DFT results

The (103) surface of Dy3SiS2 (space group Immm) was studied in r2SCAN, where its surface energy equals 0.78 J/m2.
Within r2SCAN+rVV10, the CsUF6(0001) surface (space group R-3, rhombohedral) is found to have a surface energy of 0.25 J/m2.
Within r2SCAN+rVV10, the (010) surface of eta2-CuAl (space group C2/m) is found to have a surface energy of 1.60 J/m2.
Within r2SCAN, the Ti3Cu2O(211) surface (space group P4132, cubic) is found to have a surface energy of 2.04 J/m2.
The (11-22) surface of Mn10Si3Sb3 (space group P-62m) was studied in r2SCAN, where its surface energy equals 0.71 J/m2.
the HgSnAs2(101) surface (space group I-42d, tetragonal) was studied in RPBE, where its surface energy equals 0.25 J/m2.
the BaAl3Si(103) surface (space group I4mm, tetragonal) was studied in r2SCAN, where its surface energy equals 0.67 J/m2.
the YHf3O(211) surface (space group Pm-3m, cubic) was studied in r2SCAN, where its surface energy equals 1.40 J/m2.
Within r2SCAN+rVV10, the Sc2Ge(210) surface (space group Pnma, orthorhombic) is found to have a surface energy of 1.50 J/m2.
the BiGa15Te8Se32(110) surface (space group I-4, tetragonal) was studied in r2SCAN (remark: may be polar), where its surface energy equals 0.40 J/m2.
Within r2SCAN, the AcAu2Cd4(221) surface (space group P42/mnm, tetragonal) is found to have a surface energy of 0.77 J/m2.
Within r2SCAN, the (010) surface of Ruddlesden-Popper Sr2TiO4 (space group I4/mmm) is found to have a surface energy of 1.14 J/m2.